{"formula": "monoclinic Y2CuSe", "sg": "P2_1/m, #11", "case": "neutral Se monovacancy (VSe), 32-atom cell, from the pure elements", "xc": "HSE06", "remark": "doubtful: it includes the strain energy of another functional's geometry", "E_form [eV]": 4.44}
{"formula": "GdAgSi", "sg": "P-62m", "xc": "r2SCAN", "density of states within about 0.4 eV of the Fermi energy [states/eV per atom]": 0.201, "near-E_F spin polarization [%]": 1.55, "isotropic shear modulus μ (Hill approximation) [GPa]": 54.59, "aggregate Young's modulus Y (VRH) [GPa]": 136.4, "elastic stiffness constant C11 [GPa]": 148.2, "elastic stiffness constant C12 [GPa]": 50.85}
{"formula": "trigonal Ba3Sc2WO9", "sg": "P-3m1, #164", "case": "neutral O monovacancy (VO) (next to 2 Sc), 30-atom cell", "xc": "r²SCAN+rVV10", "calculated largest spacing between adjacent energy levels near the Fermi level [eV]": 1.584, "calculated E_LUMO − E_HOMO [eV]": 0.000}
{"formula": "CsCl-type ScZn", "case": "(110) face, 7.0 Å film", "xc": "HSE06", "density of states within about 0.2 eV of the Fermi energy [states/eV per atom]": 0.710}
{"formula": "ZnBr2", "case": "neutral Br monovacancy (VBr) in a sheet, 36-atom cell, Zn-rich", "xc": "PBEsol", "E_form [eV]": 2.42}
{"formula": "monoclinic CaAu3Sn3", "sg": "P2_1/m, #11", "case": "(010) face, 7.0 Å film", "xc": "LDA", "remark": "doubtful: it includes the strain energy of another functional's geometry", "surface energy σ [J/m2]": 0.84}
{"formula": "orthorhombic ordered SrSi0.25Ge0.75", "sg": "Pmm2, #25", "xc": "SG4", "density of states within about 0.4 eV of the Fermi energy [states/eV per atom]": 0.428}
{"formula": "monoclinic Cs2PbSn2Te4", "sg": "C2/m, #12", "xc": "r²SCAN-L", "remark": "doubtful: it includes the strain energy of another functional's geometry", "E_form [eV atom⁻¹]": -0.71}
{"formula": "trigonal TiTa3Mn8", "sg": "P3m1, #156", "case": "Ta-site vanadium (next to 12 Mn, 3 Ta and 1 Ti), 1 in 9", "xc": "PBEsol", "remark": "doubtful", "total spin magnetic moment of the cell [μB]": 0.000}
{"formula": "tetragonal TaAuAl", "sg": "P4/nmm, #129", "xc": "PBEsol", "density of states within about 0.2 eV of the Fermi energy [states/eV per atom]": 0.495, "isotropic shear modulus μ (Hill approximation) [GPa]": 51.54, "aggregate Young's modulus Y (VRH) [GPa]": 139.1, "elastic stiffness constant C11 [GPa]": 195.3, "elastic stiffness constant C12 [GPa]": 139.1, "elastic stiffness constant C13 [GPa]": 120.4}
{"formula": "ZrIrCo4", "sg": "F-43m", "case": "neutral Ir vacancy, 24-atom cell", "xc": "PBEsol", "density of states within about 0.4 eV of the Fermi energy [states/eV per atom]": 1.306, "near-E_F spin polarization [%]": -50.21, "total spin magnetic moment of the cell [μB]": 22.61, "largest atomic spin magnetic moment [μB]": 1.489}
{"formula": "tetragonal Ag2CuPTe4", "sg": "I-4, #82", "xc": "r2SCAN", "cell parameter a [Å]": 6.301, "c [Å]": 11.58}